Relaxed structures from a DFT study of these cases:
- a 2-atom Ta cluster on Pt(111)
- a single Ta adatom on Pt(111)
- a 3-atom Ta cluster on Pt(111)
- a 4-atom Ta cluster on Pt(111)
- a 5-atom Ta cluster on Pt(111)
- a 6-atom Ta cluster on Pt(111)

They can include metastable forms and reference structures, such as a clean host or a free molecule. Learned potentials proposed many of the starting structures, and made any amorphous part.

A slab (Pt64Ta4, net moment 1.2 μB), relaxed in r2SCAN+rVV10 with the first 32 atoms held:
68
Lattice="11.1036 0 0 5.5518 9.616 0 0 0 25.3" pbc="T T F"
Pt 1.388 0.801 2
Pt 4.164 0.801 2
Pt 6.94 0.801 2
Pt 9.716 0.801 2
Pt 2.776 3.205 2
Pt 5.552 3.205 2
Pt 8.328 3.205 2
Pt 11.104 3.205 2
Pt 4.164 5.609 2
Pt 6.94 5.609 2
Pt 9.716 5.609 2
Pt 12.492 5.609 2
Pt 5.552 8.013 2
Pt 8.328 8.013 2
Pt 11.104 8.013 2
Pt 13.879 8.013 2
Pt 2.776 1.603 4.266
Pt 5.552 1.603 4.266
Pt 8.328 1.603 4.266
Pt 11.104 1.603 4.266
Pt 4.164 4.007 4.266
Pt 6.94 4.007 4.266
Pt 9.716 4.007 4.266
Pt 12.492 4.007 4.266
Pt 5.552 6.411 4.266
Pt 8.328 6.411 4.266
Pt 11.104 6.411 4.266
Pt 13.879 6.411 4.266
Pt 6.94 8.815 4.266
Pt 9.716 8.815 4.266
Pt 12.492 8.815 4.266
Pt 15.267 8.815 4.266
Pt 0.027 0.016 6.54
Pt 2.766 0.034 6.539
Pt 4.172 2.414 6.514
Pt 6.959 2.404 6.507
Pt 9.735 2.415 6.543
Pt 2.807 4.831 6.541
Pt 5.566 4.826 6.528
Pt 8.342 4.83 6.53
Pt 4.184 7.217 6.54
Pt 6.955 7.223 6.511
Pt 12.502 7.228 6.533
Pt 11.111 9.602 6.547
Pt 13.906 9.613 6.534
Pt 12.485 2.44 6.581
Pt 11.105 4.802 6.575
Pt 9.735 7.209 6.553
Ta 11.089 3.176 8.706
Pt 4.185 0.835 8.821
Pt 6.987 0.828 8.82
Pt 2.839 3.163 8.849
Pt 5.62 3.219 8.786
Pt 8.388 3.221 8.83
Pt 6.986 5.628 8.824
Pt 12.448 5.661 8.776
Pt 5.64 8.094 8.823
Pt 8.307 8.051 8.792
Pt 9.781 0.879 8.857
Pt 4.326 5.678 8.931
Pt 10.997 8.098 8.935
Pt 14.053 8.095 8.867
Pt 1.385 0.882 8.971
Pt 9.643 5.613 9
Ta 2.825 4.886 10.688
Ta 12.558 7.476 10.711
Ta 10.999 5.323 11.022
Pt 12.143 3.093 11.127

A slab (Pt64Ta4, net moment 0.7 μB), relaxed in RPBE with the first 32 atoms held:
68
Lattice="11.2939 0 0 5.6469 9.7808 0 0 0 25.7336" pbc="T T F"
Pt 1.412 0.815 2.034
Pt 4.235 0.815 2.034
Pt 7.059 0.815 2.034
Pt 9.883 0.815 2.034
Pt 2.824 3.26 2.034
Pt 5.647 3.26 2.034
Pt 8.471 3.26 2.034
Pt 11.294 3.26 2.034
Pt 4.235 5.705 2.034
Pt 7.059 5.705 2.034
Pt 9.883 5.705 2.034
Pt 12.706 5.705 2.034
Pt 5.647 8.15 2.034
Pt 8.471 8.15 2.034
Pt 11.294 8.15 2.034
Pt 14.117 8.15 2.034
Pt 2.824 1.631 4.339
Pt 5.647 1.631 4.339
Pt 8.471 1.631 4.339
Pt 11.294 1.631 4.339
Pt 4.235 4.076 4.339
Pt 7.059 4.076 4.339
Pt 9.883 4.076 4.339
Pt 12.706 4.076 4.339
Pt 5.647 6.521 4.339
Pt 8.471 6.521 4.339
Pt 11.294 6.521 4.339
Pt 14.117 6.521 4.339
Pt 7.059 8.966 4.339
Pt 9.883 8.966 4.339
Pt 12.706 8.966 4.339
Pt 15.529 8.966 4.339
Pt 2.811 0.006 6.627
Pt 5.648 0.001 6.648
Pt 1.41 2.439 6.641
Pt 4.237 2.437 6.644
Pt 9.887 2.449 6.625
Pt 2.835 4.898 6.611
Pt 5.661 4.889 6.642
Pt 11.288 4.893 6.641
Pt 4.243 7.347 6.641
Pt 7.043 7.325 6.64
Pt 9.883 7.323 6.628
Pt 12.698 7.342 6.645
Pt 0.002 0.003 6.658
Pt 8.464 0.008 6.653
Pt 7.062 2.434 6.654
Pt 8.475 4.89 6.658
Pt 8.455 8.136 8.882
Pt 4.178 0.907 8.997
Pt 9.869 0.864 8.995
Pt 8.507 3.22 8.996
Pt 2.809 3.312 8.963
Pt 5.634 3.25 8.99
Pt 11.303 3.265 8.995
Pt 4.245 5.708 8.986
Pt 12.745 5.669 8.965
Pt 11.353 8.064 9.005
Pt 14.11 8.139 8.986
Pt 7.112 0.842 9.087
Pt 1.348 0.894 9.103
Pt 7.08 5.534 9.057
Pt 9.922 5.611 9.104
Pt 5.514 8.251 9.058
Ta 6.904 7.243 10.813
Ta 11.168 9.724 10.901
Ta 9.742 7.341 11.088
Ta 8.399 9.649 11.091

A slab (Pt64Ta4, net moment 0.4 μB), relaxed in PBEsol with the first 32 atoms held:
68
Lattice="11.0829 0 0 5.5415 9.5981 0 0 0 25.2529" pbc="T T F"
Pt 1.386 0.799 1.996
Pt 4.156 0.799 1.996
Pt 6.927 0.799 1.996
Pt 9.698 0.799 1.996
Pt 2.771 3.199 1.996
Pt 5.542 3.199 1.996
Pt 8.312 3.199 1.996
Pt 11.083 3.199 1.996
Pt 4.156 5.599 1.996
Pt 6.927 5.599 1.996
Pt 9.698 5.599 1.996
Pt 12.469 5.599 1.996
Pt 5.542 7.998 1.996
Pt 8.312 7.998 1.996
Pt 11.083 7.998 1.996
Pt 13.853 7.998 1.996
Pt 2.771 1.6 4.258
Pt 5.542 1.6 4.258
Pt 8.312 1.6 4.258
Pt 11.083 1.6 4.258
Pt 4.156 4 4.258
Pt 6.927 4 4.258
Pt 9.698 4 4.258
Pt 12.469 4 4.258
Pt 5.542 6.399 4.258
Pt 8.312 6.399 4.258
Pt 11.083 6.399 4.258
Pt 13.853 6.399 4.258
Pt 6.927 8.799 4.258
Pt 9.698 8.799 4.258
Pt 12.469 8.799 4.258
Pt 15.239 8.799 4.258
Pt 2.759 0.009 6.503
Pt 5.543 0.002 6.52
Pt 8.305 0.006 6.527
Pt 11.081 0.003 6.528
Pt 1.385 2.397 6.516
Pt 4.157 2.396 6.519
Pt 6.928 2.391 6.528
Pt 9.702 2.402 6.502
Pt 2.782 4.806 6.493
Pt 5.551 4.798 6.519
Pt 8.315 4.797 6.528
Pt 11.08 4.8 6.516
Pt 4.161 7.207 6.518
Pt 6.907 7.187 6.516
Pt 9.699 7.185 6.502
Pt 12.465 7.203 6.519
Pt 8.3 7.988 8.709
Pt 9.68 0.842 8.817
Pt 4.111 0.885 8.82
Pt 2.759 3.245 8.796
Pt 5.53 3.193 8.821
Pt 8.34 3.164 8.817
Pt 11.088 3.204 8.815
Pt 4.163 5.603 8.816
Pt 12.501 5.566 8.794
Pt 11.135 7.921 8.821
Pt 13.844 7.99 8.817
Pt 6.972 0.825 8.891
Pt 1.323 0.872 8.898
Pt 6.944 5.449 8.872
Pt 9.729 5.511 8.9
Pt 5.422 8.089 8.871
Ta 6.779 7.112 10.639
Ta 10.974 9.539 10.722
Ta 9.566 7.2 10.885
Ta 8.24 9.49 10.881

A slab (Pt64Ta4, net moment 1.6 μB), relaxed in RPBE with the first 32 atoms held:
68
Lattice="11.2939 0 0 5.6469 9.7808 0 0 0 25.7336" pbc="T T F"
Pt 1.412 0.815 2.034
Pt 4.235 0.815 2.034
Pt 7.059 0.815 2.034
Pt 9.883 0.815 2.034
Pt 2.824 3.26 2.034
Pt 5.647 3.26 2.034
Pt 8.471 3.26 2.034
Pt 11.294 3.26 2.034
Pt 4.235 5.705 2.034
Pt 7.059 5.705 2.034
Pt 9.883 5.705 2.034
Pt 12.706 5.705 2.034
Pt 5.647 8.15 2.034
Pt 8.471 8.15 2.034
Pt 11.294 8.15 2.034
Pt 14.117 8.15 2.034
Pt 2.824 1.631 4.339
Pt 5.647 1.631 4.339
Pt 8.471 1.631 4.339
Pt 11.294 1.631 4.339
Pt 4.235 4.076 4.339
Pt 7.059 4.076 4.339
Pt 9.883 4.076 4.339
Pt 12.706 4.076 4.339
Pt 5.647 6.521 4.339
Pt 8.471 6.521 4.339
Pt 11.294 6.521 4.339
Pt 14.117 6.521 4.339
Pt 7.059 8.966 4.339
Pt 9.883 8.966 4.339
Pt 12.706 8.966 4.339
Pt 15.529 8.966 4.339
Pt 2.823 0 6.615
Pt 5.648 0 6.615
Pt 8.471 0.006 6.626
Pt 11.294 0.006 6.625
Pt 4.236 2.447 6.615
Pt 5.652 4.889 6.626
Pt 14.113 4.889 6.626
Pt 4.235 7.336 6.623
Pt 7.064 7.333 6.626
Pt 12.701 7.333 6.626
Pt 7.077 2.456 6.659
Pt 9.883 2.451 6.671
Pt 12.688 2.456 6.659
Pt 8.476 4.888 6.671
Pt 11.289 4.888 6.671
Pt 9.883 7.315 6.659
Pt 9.883 0.672 9.014
Pt 1.449 0.772 8.981
Pt 4.236 0.816 8.96
Pt 7.023 0.772 8.981
Pt 8.344 3.188 9.047
Pt 11.421 3.188 9.047
Pt 2.881 3.252 8.981
Pt 5.591 3.252 8.981
Pt 4.236 5.708 8.969
Pt 6.935 5.778 9.014
Pt 12.83 5.778 9.014
Pt 9.883 5.853 9.047
Pt 5.645 8.15 8.969
Pt 8.451 8.205 8.981
Pt 11.314 8.205 8.981
Pt 14.12 8.15 8.969
Ta 9.883 2.357 10.909
Ta 8.393 4.936 10.909
Ta 11.371 4.936 10.909
Ta 9.882 4.076 12.891

A slab (Pt64Ta4, net moment 1.2 μB), relaxed in PBEsol with the first 32 atoms held:
68
Lattice="11.0829 0 0 5.5415 9.5981 0 0 0 25.2529" pbc="T T F"
Pt 1.386 0.799 1.996
Pt 4.156 0.799 1.996
Pt 6.927 0.799 1.996
Pt 9.698 0.799 1.996
Pt 2.771 3.199 1.996
Pt 5.542 3.199 1.996
Pt 8.312 3.199 1.996
Pt 11.083 3.199 1.996
Pt 4.156 5.599 1.996
Pt 6.927 5.599 1.996
Pt 9.698 5.599 1.996
Pt 12.469 5.599 1.996
Pt 5.542 7.998 1.996
Pt 8.312 7.998 1.996
Pt 11.083 7.998 1.996
Pt 13.853 7.998 1.996
Pt 2.771 1.6 4.258
Pt 5.542 1.6 4.258
Pt 8.312 1.6 4.258
Pt 11.083 1.6 4.258
Pt 4.156 4 4.258
Pt 6.927 4 4.258
Pt 9.698 4 4.258
Pt 12.469 4 4.258
Pt 5.542 6.399 4.258
Pt 8.312 6.399 4.258
Pt 11.083 6.399 4.258
Pt 13.853 6.399 4.258
Pt 6.927 8.799 4.258
Pt 9.698 8.799 4.258
Pt 12.469 8.799 4.258
Pt 15.239 8.799 4.258
Pt 0.003 0.004 6.5
Pt 2.771 0.001 6.498
Pt 5.541 0.001 6.498
Pt 8.309 0.004 6.501
Pt 4.156 2.4 6.498
Pt 6.94 2.408 6.532
Pt 9.698 2.404 6.543
Pt 12.455 2.408 6.532
Pt 2.769 4.796 6.501
Pt 5.543 4.796 6.5
Pt 8.315 4.798 6.542
Pt 11.08 4.798 6.543
Pt 4.156 7.199 6.5
Pt 6.931 7.2 6.5
Pt 9.698 7.184 6.532
Pt 12.464 7.2 6.501
Pt 9.698 0.668 8.818
Pt 1.416 0.763 8.812
Pt 4.156 0.801 8.792
Pt 6.897 0.764 8.812
Pt 2.818 3.192 8.812
Pt 5.494 3.192 8.812
Pt 4.156 5.602 8.793
Pt 6.812 5.666 8.818
Pt 12.583 5.666 8.819
Pt 5.54 7.998 8.793
Pt 8.296 8.044 8.812
Pt 11.1 8.044 8.812
Pt 13.855 7.998 8.793
Pt 8.205 3.138 8.867
Pt 11.191 3.138 8.867
Pt 9.698 5.724 8.867
Ta 9.697 2.296 10.725
Ta 8.223 4.852 10.725
Ta 11.174 4.851 10.725
Ta 9.698 4 12.648

A slab (Pt64Ta5, net moment 2.5 μB), relaxed in r2SCAN+rVV10 with the first 32 atoms held:
69
Lattice="11.1036 0 0 5.5518 9.616 0 0 0 25.3" pbc="T T F"
Pt 1.388 0.801 2
Pt 4.164 0.801 2
Pt 6.94 0.801 2
Pt 9.716 0.801 2
Pt 2.776 3.205 2
Pt 5.552 3.205 2
Pt 8.328 3.205 2
Pt 11.104 3.205 2
Pt 4.164 5.609 2
Pt 6.94 5.609 2
Pt 9.716 5.609 2
Pt 12.492 5.609 2
Pt 5.552 8.013 2
Pt 8.328 8.013 2
Pt 11.104 8.013 2
Pt 13.879 8.013 2
Pt 2.776 1.603 4.266
Pt 5.552 1.603 4.266
Pt 8.328 1.603 4.266
Pt 11.104 1.603 4.266
Pt 4.164 4.007 4.266
Pt 6.94 4.007 4.266
Pt 9.716 4.007 4.266
Pt 12.492 4.007 4.266
Pt 5.552 6.411 4.266
Pt 8.328 6.411 4.266
Pt 11.104 6.411 4.266
Pt 13.879 6.411 4.266
Pt 6.94 8.815 4.266
Pt 9.716 8.815 4.266
Pt 12.492 8.815 4.266
Pt 15.267 8.815 4.266
Pt 0.052 0.011 6.515
Pt 5.522 0.029 6.546
Pt 6.958 2.422 6.541
Pt 9.733 2.415 6.547
Pt 2.785 4.814 6.542
Pt 5.567 4.808 6.548
Pt 11.114 4.831 6.511
Pt 6.96 7.219 6.5
Pt 9.715 7.247 6.527
Pt 12.484 7.236 6.534
Pt 15.27 7.22 6.532
Pt 13.856 9.605 6.48
Pt 2.761 0.049 6.592
Pt 1.4 2.41 6.584
Pt 4.168 2.426 6.57
Pt 8.347 4.789 6.567
Pt 9.714 0.612 8.674
Pt 6.957 0.826 8.793
Pt 6.998 5.698 8.829
Pt 9.733 5.71 8.822
Pt 12.504 5.686 8.85
Pt 5.598 7.973 8.831
Pt 3.988 0.794 8.915
Pt 2.737 3.311 8.915
Pt 5.704 3.328 8.899
Pt 11.186 3.386 8.859
Pt 4.209 5.621 8.861
Pt 13.893 7.897 8.928
Pt 11.086 8.007 8.91
Pt 8.28 8.052 8.856
Pt 8.488 3.297 9.03
Pt 1.225 0.901 9.241
Ta 10.146 1.977 10.597
Ta 4.268 2.51 10.708
Ta 5.595 0.005 10.893
Ta 13.833 9.495 10.927
Ta 7.083 2.271 11.017

A slab (Pt64Ta5), relaxed in r2SCAN+rVV10 with the first 32 atoms held:
69
Lattice="11.1036 0 0 5.5518 9.616 0 0 0 25.3" pbc="T T F"
Pt 1.388 0.801 2
Pt 4.164 0.801 2
Pt 6.94 0.801 2
Pt 9.716 0.801 2
Pt 2.776 3.205 2
Pt 5.552 3.205 2
Pt 8.328 3.205 2
Pt 11.104 3.205 2
Pt 4.164 5.609 2
Pt 6.94 5.609 2
Pt 9.716 5.609 2
Pt 12.492 5.609 2
Pt 5.552 8.013 2
Pt 8.328 8.013 2
Pt 11.104 8.013 2
Pt 13.879 8.013 2
Pt 2.776 1.603 4.266
Pt 5.552 1.603 4.266
Pt 8.328 1.603 4.266
Pt 11.104 1.603 4.266
Pt 4.164 4.007 4.266
Pt 6.94 4.007 4.266
Pt 9.716 4.007 4.266
Pt 12.492 4.007 4.266
Pt 5.552 6.411 4.266
Pt 8.328 6.411 4.266
Pt 11.104 6.411 4.266
Pt 13.879 6.411 4.266
Pt 6.94 8.815 4.266
Pt 9.716 8.815 4.266
Pt 12.492 8.815 4.266
Pt 15.267 8.815 4.266
Pt 0.003 0 6.547
Pt 2.772 0.001 6.549
Pt 5.541 0.015 6.535
Pt 8.337 0.014 6.534
Pt 4.136 2.409 6.548
Pt 6.939 2.413 6.491
Pt 9.742 2.409 6.546
Pt 5.554 4.804 6.506
Pt 8.325 4.805 6.505
Pt 6.941 7.205 6.532
Pt 9.739 7.208 6.542
Pt 15.244 7.206 6.54
Pt 1.388 2.39 6.566
Pt 11.142 4.832 6.565
Pt 13.841 4.831 6.567
Pt 12.493 7.215 6.599
Pt 6.94 0.9 8.818
Pt 5.57 3.153 8.838
Pt 8.306 3.156 8.839
Pt 4.223 5.409 8.789
Pt 9.656 5.411 8.787
Pt 5.503 7.915 8.797
Pt 8.377 7.923 8.802
Pt 4.165 0.875 8.947
Pt 9.711 0.88 8.943
Pt 2.724 3.259 8.87
Pt 11.15 3.259 8.867
Pt 11.169 8.182 8.888
Pt 13.829 8.19 8.892
Pt 1.383 0.868 8.953
Pt 6.938 5.488 8.96
Pt 12.477 5.778 9.756
Ta 10.196 6.83 10.595
Ta 14.747 6.807 10.598
Ta 5.479 9.394 10.824
Ta 8.38 9.413 10.832
Ta 6.946 7.122 10.923

A slab (Pt64Ta5, net moment 0.9 μB), relaxed in r2SCAN+rVV10 with the first 32 atoms held:
69
Lattice="11.1036 0 0 5.5518 9.616 0 0 0 25.3" pbc="T T F"
Pt 1.388 0.801 2
Pt 4.164 0.801 2
Pt 6.94 0.801 2
Pt 9.716 0.801 2
Pt 2.776 3.205 2
Pt 5.552 3.205 2
Pt 8.328 3.205 2
Pt 11.104 3.205 2
Pt 4.164 5.609 2
Pt 6.94 5.609 2
Pt 9.716 5.609 2
Pt 12.492 5.609 2
Pt 5.552 8.013 2
Pt 8.328 8.013 2
Pt 11.104 8.013 2
Pt 13.879 8.013 2
Pt 2.776 1.603 4.266
Pt 5.552 1.603 4.266
Pt 8.328 1.603 4.266
Pt 11.104 1.603 4.266
Pt 4.164 4.007 4.266
Pt 6.94 4.007 4.266
Pt 9.716 4.007 4.266
Pt 12.492 4.007 4.266
Pt 5.552 6.411 4.266
Pt 8.328 6.411 4.266
Pt 11.104 6.411 4.266
Pt 13.879 6.411 4.266
Pt 6.94 8.815 4.266
Pt 9.716 8.815 4.266
Pt 12.492 8.815 4.266
Pt 15.267 8.815 4.266
Pt 0.016 0.003 6.524
Pt 8.379 0.031 6.509
Pt 4.2 2.37 6.497
Pt 6.965 2.423 6.523
Pt 2.814 4.789 6.54
Pt 8.287 4.811 6.544
Pt 11.068 4.799 6.482
Pt 12.536 7.228 6.518
Pt 8.359 9.594 6.534
Pt 1.389 2.407 6.557
Pt 9.73 2.445 6.588
Pt 5.52 4.815 6.582
Pt 4.2 7.166 6.571
Pt 6.962 7.207 6.553
Pt 9.733 7.223 6.55
Pt 11.158 9.593 6.553
Pt 12.368 5.545 8.644
Pt 1.486 0.739 8.82
Pt 7.045 0.878 8.837
Pt 2.943 3.067 8.83
Pt 5.593 3.181 8.841
Pt 9.555 5.582 8.796
Pt 5.617 8.039 8.845
Pt 14.097 8.181 8.792
Pt 4.268 0.769 8.852
Pt 9.821 0.883 8.859
Pt 6.723 5.612 8.879
Pt 11.268 8.118 8.918
Pt 8.289 3.202 9.022
Pt 8.3 8.029 8.951
Pt 11.287 3.099 9.06
Pt 3.881 5.643 9.424
Ta 9.887 7.121 10.739
Ta 12.892 7.069 10.653
Ta 9.875 4.138 10.813
Ta 12.928 4.215 10.752
Ta 11.41 5.671 12.409

A slab (Pt64Ta5, net moment 0.4 μB), relaxed in r2SCAN+rVV10 with the first 32 atoms held:
69
Lattice="11.1036 0 0 5.5518 9.616 0 0 0 25.3" pbc="T T F"
Pt 1.388 0.801 2
Pt 4.164 0.801 2
Pt 6.94 0.801 2
Pt 9.716 0.801 2
Pt 2.776 3.205 2
Pt 5.552 3.205 2
Pt 8.328 3.205 2
Pt 11.104 3.205 2
Pt 4.164 5.609 2
Pt 6.94 5.609 2
Pt 9.716 5.609 2
Pt 12.492 5.609 2
Pt 5.552 8.013 2
Pt 8.328 8.013 2
Pt 11.104 8.013 2
Pt 13.879 8.013 2
Pt 2.776 1.603 4.266
Pt 5.552 1.603 4.266
Pt 8.328 1.603 4.266
Pt 11.104 1.603 4.266
Pt 4.164 4.007 4.266
Pt 6.94 4.007 4.266
Pt 9.716 4.007 4.266
Pt 12.492 4.007 4.266
Pt 5.552 6.411 4.266
Pt 8.328 6.411 4.266
Pt 11.104 6.411 4.266
Pt 13.879 6.411 4.266
Pt 6.94 8.815 4.266
Pt 9.716 8.815 4.266
Pt 12.492 8.815 4.266
Pt 15.267 8.815 4.266
Pt 1.393 2.375 6.497
Pt 4.179 2.377 6.528
Pt 6.944 2.38 6.547
Pt 9.702 2.384 6.545
Pt 2.796 4.804 6.54
Pt 5.557 4.803 6.534
Pt 8.331 4.78 6.54
Pt 11.107 4.793 6.516
Pt 12.47 7.2 6.543
Pt 5.539 9.589 6.533
Pt 8.34 9.598 6.546
Pt 13.871 9.596 6.54
Pt 4.186 7.192 6.551
Pt 6.955 7.216 6.572
Pt 9.699 7.202 6.572
Pt 11.116 9.592 6.562
Ta 8.377 8.033 8.684
Pt 1.416 0.717 8.843
Pt 9.74 0.748 8.84
Pt 2.747 3.127 8.799
Pt 5.464 3.146 8.82
Pt 11.155 3.138 8.786
Pt 6.926 5.639 8.822
Pt 12.503 5.563 8.826
Pt 13.885 7.956 8.807
Pt 6.928 0.628 8.909
Pt 4.147 0.7 8.904
Pt 8.416 3.122 8.902
Pt 9.802 5.572 8.873
Pt 4.095 5.592 8.96
Pt 5.513 8.047 9.002
Pt 11.062 7.95 8.984
Ta 6.86 2.352 10.711
Ta 8.295 4.853 10.88
Ta 5.587 4.774 10.955
Ta 6.599 7.221 11.048
Pt 9.105 7.318 11.098

A slab (Pt64Ta5, net moment 1.2 μB), relaxed in RPBE with the first 32 atoms held:
69
Lattice="11.2939 0 0 5.6469 9.7808 0 0 0 25.7336" pbc="T T F"
Pt 1.412 0.815 2.034
Pt 4.235 0.815 2.034
Pt 7.059 0.815 2.034
Pt 9.883 0.815 2.034
Pt 2.824 3.26 2.034
Pt 5.647 3.26 2.034
Pt 8.471 3.26 2.034
Pt 11.294 3.26 2.034
Pt 4.235 5.705 2.034
Pt 7.059 5.705 2.034
Pt 9.883 5.705 2.034
Pt 12.706 5.705 2.034
Pt 5.647 8.15 2.034
Pt 8.471 8.15 2.034
Pt 11.294 8.15 2.034
Pt 14.117 8.15 2.034
Pt 2.824 1.631 4.339
Pt 5.647 1.631 4.339
Pt 8.471 1.631 4.339
Pt 11.294 1.631 4.339
Pt 4.235 4.076 4.339
Pt 7.059 4.076 4.339
Pt 9.883 4.076 4.339
Pt 12.706 4.076 4.339
Pt 5.647 6.521 4.339
Pt 8.471 6.521 4.339
Pt 11.294 6.521 4.339
Pt 14.117 6.521 4.339
Pt 7.059 8.966 4.339
Pt 9.883 8.966 4.339
Pt 12.706 8.966 4.339
Pt 15.529 8.966 4.339
Pt 0.045 0.013 6.625
Pt 7.083 2.456 6.64
Pt 5.667 4.893 6.647
Pt 11.303 4.911 6.62
Pt 4.237 7.337 6.641
Pt 7.084 7.35 6.604
Pt 9.882 7.375 6.639
Pt 12.694 7.359 6.641
Pt 14.089 9.763 6.583
Pt 5.61 0.028 6.653
Pt 2.808 0.058 6.712
Pt 1.419 2.453 6.693
Pt 4.24 2.468 6.688
Pt 9.9 2.453 6.664
Pt 2.835 4.895 6.655
Pt 8.494 4.867 6.68
Pt 9.858 0.595 8.822
Pt 7.058 0.829 8.924
Pt 5.879 3.402 9.013
Pt 11.373 3.456 9.023
Pt 4.292 5.688 9.025
Pt 7.135 5.815 8.965
Pt 9.904 5.82 8.968
Pt 12.711 5.782 8.989
Pt 5.693 8.097 8.97
Pt 8.419 8.203 9.002
Pt 4.022 0.834 9.098
Pt 2.766 3.369 9.069
Pt 14.142 8 9.076
Pt 11.271 8.151 9.077
Pt 8.65 3.364 9.223
Pt 1.2 0.928 9.402
Ta 10.298 2.011 10.754
Ta 4.423 2.665 10.823
Ta 5.66 0.05 11.053
Ta 14.046 9.659 11.058
Ta 7.217 2.256 11.242

A slab (Pt64Ta5), relaxed in PBEsol with the first 32 atoms held:
69
Lattice="11.0829 0 0 5.5415 9.5981 0 0 0 25.2529" pbc="T T F"
Pt 1.386 0.799 1.996
Pt 4.156 0.799 1.996
Pt 6.927 0.799 1.996
Pt 9.698 0.799 1.996
Pt 2.771 3.199 1.996
Pt 5.542 3.199 1.996
Pt 8.312 3.199 1.996
Pt 11.083 3.199 1.996
Pt 4.156 5.599 1.996
Pt 6.927 5.599 1.996
Pt 9.698 5.599 1.996
Pt 12.469 5.599 1.996
Pt 5.542 7.998 1.996
Pt 8.312 7.998 1.996
Pt 11.083 7.998 1.996
Pt 13.853 7.998 1.996
Pt 2.771 1.6 4.258
Pt 5.542 1.6 4.258
Pt 8.312 1.6 4.258
Pt 11.083 1.6 4.258
Pt 4.156 4 4.258
Pt 6.927 4 4.258
Pt 9.698 4 4.258
Pt 12.469 4 4.258
Pt 5.542 6.399 4.258
Pt 8.312 6.399 4.258
Pt 11.083 6.399 4.258
Pt 13.853 6.399 4.258
Pt 6.927 8.799 4.258
Pt 9.698 8.799 4.258
Pt 12.469 8.799 4.258
Pt 15.239 8.799 4.258
Pt 2.768 0.016 6.523
Pt 11.085 0.013 6.519
Pt 4.152 2.413 6.525
Pt 6.928 2.41 6.523
Pt 9.701 2.41 6.527
Pt 12.466 2.414 6.539
Pt 5.54 4.798 6.528
Pt 8.316 4.793 6.532
Pt 11.084 4.803 6.525
Pt 13.852 4.803 6.526
Pt 6.929 7.208 6.483
Pt 9.705 7.204 6.514
Pt 12.468 7.209 6.523
Pt 15.232 7.202 6.514
Pt 11.076 9.595 6.508
Pt 13.857 9.592 6.505
Pt 4.078 0.748 8.813
Pt 9.755 0.723 8.802
Pt 6.926 0.8 8.755
Pt 4.158 5.631 8.827
Pt 9.696 5.64 8.821
Pt 12.467 5.635 8.83
Pt 6.931 5.676 8.796
Pt 5.567 7.978 8.804
Pt 8.289 7.985 8.808
Pt 1.374 0.801 8.86
Pt 2.701 3.273 8.876
Pt 5.572 3.314 8.87
Pt 8.302 3.311 8.891
Pt 11.14 3.276 8.881
Pt 11.068 7.925 8.888
Pt 13.867 7.918 8.887
Ta 4.18 2.427 10.677
Ta 9.694 2.357 10.681
Ta 11.093 9.579 10.857
Ta 13.809 9.572 10.875
Ta 6.927 2.236 11.058

A slab (Pt64Ta5), relaxed in RPBE with the first 32 atoms held:
69
Lattice="11.2939 0 0 5.6469 9.7808 0 0 0 25.7336" pbc="T T F"
Pt 1.412 0.815 2.034
Pt 4.235 0.815 2.034
Pt 7.059 0.815 2.034
Pt 9.883 0.815 2.034
Pt 2.824 3.26 2.034
Pt 5.647 3.26 2.034
Pt 8.471 3.26 2.034
Pt 11.294 3.26 2.034
Pt 4.235 5.705 2.034
Pt 7.059 5.705 2.034
Pt 9.883 5.705 2.034
Pt 12.706 5.705 2.034
Pt 5.647 8.15 2.034
Pt 8.471 8.15 2.034
Pt 11.294 8.15 2.034
Pt 14.117 8.15 2.034
Pt 2.824 1.631 4.339
Pt 5.647 1.631 4.339
Pt 8.471 1.631 4.339
Pt 11.294 1.631 4.339
Pt 4.235 4.076 4.339
Pt 7.059 4.076 4.339
Pt 9.883 4.076 4.339
Pt 12.706 4.076 4.339
Pt 5.647 6.521 4.339
Pt 8.471 6.521 4.339
Pt 11.294 6.521 4.339
Pt 14.117 6.521 4.339
Pt 7.059 8.966 4.339
Pt 9.883 8.966 4.339
Pt 12.706 8.966 4.339
Pt 15.529 8.966 4.339
Pt 0.021 0.01 6.628
Pt 8.527 0.03 6.62
Pt 4.274 2.417 6.605
Pt 7.089 2.467 6.626
Pt 11.253 4.883 6.587
Pt 12.752 7.353 6.63
Pt 8.511 9.762 6.637
Pt 1.419 2.459 6.672
Pt 9.9 2.492 6.694
Pt 2.855 4.88 6.659
Pt 5.61 4.899 6.681
Pt 8.428 4.896 6.652
Pt 4.27 7.294 6.685
Pt 7.085 7.334 6.66
Pt 9.903 7.346 6.664
Pt 11.359 9.758 6.661
Pt 12.542 5.653 8.789
Pt 9.684 5.683 8.948
Pt 1.532 0.753 8.955
Pt 4.358 0.788 8.987
Pt 7.189 0.911 8.979
Pt 10.01 0.917 8.999
Pt 3.018 3.124 9
Pt 5.71 3.233 8.975
Pt 6.81 5.714 9.014
Pt 5.734 8.195 8.983
Pt 14.368 8.342 8.965
Pt 8.457 8.177 9.114
Pt 11.495 8.285 9.075
Pt 11.525 3.144 9.238
Pt 8.445 3.262 9.193
Pt 3.898 5.753 9.636
Ta 13.113 7.191 10.822
Ta 13.159 4.324 10.924
Ta 10.096 7.24 10.891
Ta 10.086 4.232 10.975
Ta 11.611 5.785 12.607
